DFT results

With r²SCAN+rVV10, we obtain for one Cl2 molecule on free-standing monolayer h-BN with a triangular 16-atom hole (ten B and six N) whose 12 rim atoms are replaced by O (the relaxed defect's two sides differ, and one is called the upper, in its physisorption well on the way in from above) a height of its centre of mass above the sheet's mid-plane of -0.01 Å, an in-plane distance from the molecule's centre of mass to the defect centre of 0.12 Å, a tilt of the molecule's axis away from the membrane normal of 90 degrees, an atoms-in-molecules (AIM) net charge of the molecule of -0.02 e, a closest Cl(molecule)···O(sheet) contact of 2.95 Å and a Cl-Cl bond length in the molecule of 1.991 Å.